Cu4TeSeS2 (P1) was studied in r2SCAN, where its volume equals 20 Å^3/atom.
Au2Cu3In (10-10) (P-62m) (12.7 Å thin film) was studied in r2SCAN, where its work function equals 4.8 eV.
TiVO4 (I41md) was studied in TM, where its net magnetic moment μ equals 0.2 μB/atom.
Within r2SCAN+SOC, Zr3Ir2RhIn3 (P-62m) (remark: doubtful: it includes the strain energy of another functional's geometry) is found to have a ΔHf of -0.8 eV atom⁻¹.
RhAl2 (Fm-3m) was studied in PBEsol, where its bulk elastic modulus equals 134 GPa.
A neutral S vacancy (site 2 of 3) in Mo2V2S3Te5 (P3m1) (36-atom cell, from the pure elements) was studied in r2SCAN (remark: doubtful: it includes the strain energy of another functional's geometry), where its E_f equals 1.0 eV.
Within PBEsol, a neutral Ir-on-Mo antisite in Ti4MoIr3 (I4/mmm) (32-atom cell, from the pure elements) is found to have an E_f of 0.1 eV.
Within vdW-DF3-opt1, a neutral Si-on-Ga antisite (Si(Ga)) in V5Ga2Si (Fmmm) (32-site supercell, all Δμ = 0 relative to the elemental phases) (remark: doubtful: it includes the strain energy of another functional's geometry) is found to have an E_f of -1.0 eV.
Within HSE06, a neutral Ta-site vacancy (V(Ta)) (11-fold site) in Ta5Al3 (Fmmm) (32-atom supercell) is found to have a density of states within about 0.4 eV of the Fermi energy of 0.398 states/eV per atom.
Cd incorporated on the Ga sublattice (Cd(Ga)) in AuCu2GaTe4 (I-42m) (1/4 substitution) was studied in r2SCAN, where its a-axis lattice constant equals 6.055 angstrom, its c-axis lattice parameter equals 12.03 angstrom, its average distance from the dopant site to its 4 nearest neighbors equals 2.806 angstrom and its relative change in volume per atom equals 1.032 %.
Within r2SCAN+D3(BJ), Bi incorporated on the Si sublattice (Bi(Si)) in InSiTe3 (P-31m) (x_Bi = 25%) (remark: doubtful) is found to have a net magnetic moment of the simulation cell (spin only) of 1 Bohr magnetons and a max. atomic spin moment ms of 0.248 Bohr magnetons.
Mg2HgSe3 (0 1 0) (Cc) (19.1 Å thin film) was studied in rev-vdW-DF2, where its conduction band minimum below the vacuum level equals 4.7 eV.